Fe₆PtCo [No. 123], +3% biaxial strain parallel to (110)
functional: PBEsol
strain perpendicular to the (110) plane: -3.366 %

SrCaTi₂O₆ [No. 63], -1% biaxial strain parallel to (001)
functional: PBEsol
remark: doubtful
average electron effective mass: 0.62 m0

Sn₂Ge₃Si₃ [No. 156]
functional: RPBE
formation energy per atom: 0.14 eV/atom

PdNi [No. 164]
functional: PBEsol
atomic volume: 12.7 A^3/atom

CoAgNi [No. 156], uniaxial [0001] strain of -0.75%
functional: PBEsol
remark: doubtful
total magnetic moment per atom: 0.00 Bohr magnetons per atom

CdAl₂S₄ (cadmium aluminum sulfide) [No. 82]
functional: LDA
formation energy per atom: -1.06 eV/atom

HfZrSi₂O₈ [No. 119]
functional: PET-MAD-S 1.6 (machine-learned potential)
atomic volume: 10.9 A^3/atom

NbAl₅ [No. 182], +1.6% strain along the [0001] axis, no transverse cell relaxation
functional: PBE
frequency of the lowest Γ-point optical mode (negative values denote imaginary frequencies): 111.7 cm⁻¹